Computed values

Crystal, Symmetry, System, Functional, Remark, Result
w-AlN, -, "Pd atom occupying an Al lattice site, net spin 3 μB at charge 0 and 2 μB at charge -1", r2SCAN meta-GGA, "such barriers missed their lab check, and real ones can be far lower", Marcus capture barrier (electron capture at charge 0) 2.33 eV; classical capture barrier from the configuration-coordinate curves (hole capture at charge -1) 1.37 eV; Marcus capture barrier (hole capture at charge -1) 1.14 eV
diamond cubic Si, "Fd-3m, #227", "substitutional Bi complexed with interstitial N, net spin 1 μB at charge +1 and 0 μB at charge 0", HISS, "such barriers missed their lab check, and real ones can be far lower", Marcus capture barrier (electron capture at charge +1) 0.10 eV; Marcus capture barrier (hole capture at charge 0) 0.00 eV
4H-SiC, -, "missing Si atom complexed with interstitial H, on the hexagonal site of Si, net spin 2 μB at charge -1 and 1 μB at charge -2, in a metastable form at charge -2", r2SCAN meta-GGA, "the spin is unsure; such barriers missed their lab check, and real ones can be far lower", Marcus capture barrier (electron capture at charge -1) 0.11 eV; Marcus capture barrier (hole capture at charge -2) 2.24 eV
monoclinic HfO2, "P2_1/c, #14", "W atom occupying a Hf lattice site complexed with interstitial H, net spin 1 μB at charge +2 and 2 μB at charge +1, in a metastable form at charge +1", DD-r²SCAN, "the pair isn't bound at some charges; the host also self-traps holes; such barriers missed their lab check, and real ones can be far lower", Marcus capture barrier (hole capture at charge +1) 1.60 eV